NaCl-type gallium nitride was studied in GGA-PBEsol (remark: doubtful), where its mean clamped-ion dielectric constant equals 8.132. Experimentally, GaN (wurtzite, P63mc) has an electronic permittivity of 5.35 (high-frequency). Within GGA-PBEsol, CuZnO2 (P3m1, No. 156) is found to have a stiffness matrix element C13 of 113.1 GPa, a stiffness matrix element C33 of 218.9 GPa and a stiffness matrix element C44 of 23.64 GPa. Within r2SCAN meta-GGA, the Sb(Co) defect in Li2CoCl4 (Cmmm, No. 65) (1 in 4) (remark: doubtful: it includes the strain energy of another functional's geometry) is found to have an energy of substitution of 0.9 eV. Within GGA-PBEsol, B1 zirconium carbide is found to have a N(E) within ~0.2 eV of EF of 0.153 states/eV per atom and a mean Fermi speed of 5.575 10⁵ m/s. A thin film exposing the (11-20) face of PdAu (about 8 Å thick ({110} on the underlying cubic axes), with Pt for the outermost Pd) was studied in DFT-LDA, where its work function Φ equals 5.7 eV. Within PBE+D3(BJ), a sheet of TaTe2 (P63/mmc) (5 layers) is found to have a mean nearest-neighbour distance of 2.783 Å, a z_max − z_min of the atomic positions of 30.10 Å and an average interlayer distance d of 6.599 Å. AlGa2BP4 (P-42m) was studied in PET-OMAD-S+D3(BJ) (machine-learned potential), where its VRH shear modulus G equals 51.21 GPa, its E_Hill equals 131.4 GPa and its AlGa3P4–AlB3P4 mixing energy (P-43m endmembers as reference) equals 45.35 meV atom⁻¹. The V(Y)^{0} defect in ScYO3 (C2/m, No. 12) (30-atom cell) was studied in GGA-PBEsol, where its net magnetic moment of the simulation cell (spin only) equals 2.999 μB and its largest local spin magnetic moment μ_spin equals 0.522 μB. Within CHGNet 0.3.0 (machine-learned potential), a (010)-oriented surface of In2AlP2Sb (Imm2, No. 44) (10.7 Å film) is found to have a surface formation energy of 0.2 J m⁻². The V(Se)^{0} defect (site 3 of 3) in ordered W0.5Mo0.5S0.5Se1.5 (P3m1, No. 156) (24-atom cell, from the pure elements) was studied in DFT-LDA (remark: doubtful: it includes the strain energy of another functional's geometry), where its E_f equals 3.4 eV. Mo2SbS2 (P21/m) was studied in GGA-PBE, where its average distance from Mo to its 3 nearest neighbors equals 2.371 Å. A (110)-oriented surface of GdScSi2 (Amm2, No. 38) (8.4 Å film) was studied in GGA-PBE, where its surface formation energy equals 1.1 J m⁻². Within GGA-PBE, the Ge(Si) defect (next to 3 Co, 6 Si and 1 Ti) in TiCoNiSi6 (P3m1, No. 156) (1 in 24) is found to have an energy of substitution of 0.6 eV. A neutral N interstitial in MoN (P63/mmc) (32-atom cell, N-rich) was studied in TPSS (remark: doubtful: it includes the strain energy of another functional's geometry), where its E_f equals 4.9 eV. Within MACE-MPA-0 (machine-learned potential), Sc5InN6 (P-3m1) is found to have a VRH shear modulus G of 132.6 GPa, an E_Hill of 320.8 GPa, a stiffness matrix element C11 of 395.3 GPa, a stiffness matrix element C12 of 100.4 GPa, a stiffness matrix element C13 of 80.78 GPa and a stiffness matrix element C33 of 350.4 GPa. Within GGA-PBE, a (110)-oriented surface of Mn3Al (Fm-3m, No. 225) (6.1 Å film) (remark: not the ground state; doubtful) is found to have a mean nearest-neighbour distance of 2.457 Å, a z_max − z_min of the slab's atomic positions of 4.696 Å and a shortest nearest-neighbor distance of 2.410 Å. Within rev-vdW-DF2, FeNi2Br6 (C2/m) is found to have a unit-cell parameter a of 12.40 Å, a b lattice parameter of 3.653 Å, a lattice constant c of 10.44 Å, a density ρ of 5.094 g/cc, a mean nearest-neighbour distance of 2.545 Å and a conventional-cell β of 115.9 deg. ordered Ga0.8Al0.2Sb (R3m, No. 160) was studied in PET-OMAD-S+D3(BJ) (machine-learned potential), where its atomic volume equals 28 Å3/atom. Within GGA-PBEsol, the Se(Te)^{0} defect (next to 2 Bi and 1 Sc) in a sheet of BiScSeTe2 (20-atom cell) (remark: doubtful) is found to have an electron affinity of 4.7 eV. Within r2SCAN meta-GGA, the (0001) surface of SnO2 (P3121) (6.4 Å film) is found to have a surface formation energy of 1.0 J m⁻². Within PBE+D4, ordered Zn0.5Cd0.5O (P4/mmm, No. 123) is found to have an ω_max(Γ) of the simulation cell of 470.8 cm^-1. Within GGA-PBE, TiWNi4 (C2/m) is found to have a unit-cell parameter a of 8.562 Å, a b lattice parameter of 2.749 Å, a lattice constant c of 6.921 Å, a density ρ of 10.40 g/cc, a mean nearest-neighbour distance of 2.557 Å and a conventional-cell β of 113.8 deg. Within GGA-PBE, a neutral Si vacancy (site 2 of 2) in GeSi3O8 (C2/m) (36-atom cell) is found to have an average outward movement of the atoms coordinating the defect site of 0.121 Å and a largest displacement magnitude among host-lattice atoms of 0.156 Å. The (11-20) surface of wurtzite MgTe (P63mc) (6.9 Å film) was studied in GGA-PBE, where its calculated Eg^dir equals 2.685 eV. As measured, bulk MgTe (β, wurtzite, P63mc) has a band gap of 3.49 eV (direct). A (101)-oriented surface of Ce2BiO2 (I4/mmm, No. 139) (7.6 Å film) was studied in GGA-PBEsol, where its net spin moment equals 0.2 Bohr magnetons per atom. Within revPBE, Sn3Ge3P5N3 (P-6, No. 174) is found to have a calculated band gap Eg of 0.0 eV. Within MACE-MPA-0 (machine-learned potential), Ga2Al4SbPAs4 (C222, No. 21) is found to have a B0 of 73 GPa. Within GGA-PBEsol, the V(Se)^{0} defect in a sheet of gallium selenide (GaSe) (36-atom cell) is found to have a calculated largest spacing between adjacent energy levels near the Fermi level of 0.890 eV and a calculated HOMO-LUMO energy gap ΔEHL of 0.890 eV. The Sb(S) defect (site 2 of 3) in ordered Cd0.5Zn0.5S0.75Se0.25 (Pm, No. 6) (8.33% Sb) was studied in r2SCAN meta-GGA, where its calculated largest spacing between adjacent energy levels near the Fermi level equals 1.105 eV and its calculated HOMO-LUMO energy gap ΔEHL equals 0.000 eV. A (111)-oriented surface of L12 Ag3Mg (4.8 Å film) was studied in GGA-PBE (remark: doubtful: the k-mesh, or the interpolation on it, may be too coarse), where its N(E) within ~0.2 eV of EF equals 0.361 states/eV per atom. The In(Sn) defect (next to 2 Pb and 2 Sn) in Sn2PbSi (Pmm2, No. 25) (6.25% In) was studied in PBEsol+D3(BJ), where its N(E) within ~0.4 eV of EF equals 0.199 states/eV per atom. Within GGA-PBEsol, the V(Fe)^{0} defect (4-fold site) in Fe5ZnO8 (F-43m, No. 216) (28-atom cell, from the pure elements) (remark: doubtful) is found to have an E_f of 1.9 eV.